Computed values

perovskite SrTiO3 with 1 Zr for Ti in 4 formula units, stress-free, space group P1, pseudocubic axes a ≤ b ≤ c
functional: LDA
remark: not checked against measurements; omits the quantum motion that keeps real SrTiO3 non-polar; includes local shifts around the defects
mean polar displacement of Ti along a: 0.014 Å
mean polar displacement of Ti along b: 0.024 Å
mean polar displacement of Ti along c: 0.078 Å

amorphous Si3N4 with 4.3 NH2 and 4.3 NH per nm², reaction N-H* + Ru(tmm)(CO)3 → N-Ru(CO)3(tmm·H)* (Ru(tmm)(CO)3 = tricarbonyl(trimethylenemethane)ruthenium) at a full inhibitor layer of dichlorodimethylsilane (bound by SiMe2Cl2 + H* → SiC2H6Cl* + HCl; 2.6 per nm²), 1.16 nm² cell
functional: rev-vdW-DF2//r²SCAN+rVV10
remark: not checked against measurements; its edge-sharing tetrahedra may be unusually reactive; one patch of a glass that a learned potential made; the slab has a lower form
reaction energy (from the separated reactants to the adsorbed products): 2.20 eV

non-crystalline SiO2 with 4.1 surface OH groups per square nanometer, reaction O-[C5H13O2Si]* + HfCp(NMe2)3 → O-Hf(C5H5)(NMe2)2* + [C5H13O2Si]NMe2 (HfCp(NMe2)3 = (cyclopentadienyl)tris(dimethylamido)hafnium) at a full inhibitor layer of trimethoxy(propyl)silane (bound by Si(nPr)(OMe)3 + H* → SiC5H13O2* + CH4O; 2.8 per nm²), less one molecule per cell,, in-plane cell area 1.45 nm², pressure of the gas 10 Pa
functional: transition-state theory on HSE06-D3(BJ)//r²SCAN+rVV10
remark: not checked against measurements; an unconfirmed saddle; one patch of a glass that a learned potential made; the slab has a lower form; with estimated vibrations
log10 of the rate constant of the reaction from the adsorbed state in s⁻¹ (250 °C): -17.3

Cl-loss channel forming Hf(NH2)3⁻ in DEA to gaseous HfCl(NH2)3
functional: B2GP-PLYP-D3(BJ)//ωB97X-D3(BJ)
remark: not checked against measurements
thermochemical threshold energy at 0 K: 5.23 eV